PBEsol + SOC run on SrAu3In3 [Pmmn] finished: a-axis plasma energy = 5.1 eV, plasma frequency along the b axis = 4.1 eV, plasma energy along the c axis = 3.8 eV
DFT-r2SCAN run on Gd2TiO5 [P2_1/c] finished: mean onsite force constant of the gadolinium atoms = 219 N/m, mean onsite force constant of the titanium atoms = 556 N/m, mean onsite force constant of the oxygen atoms = 192 N/m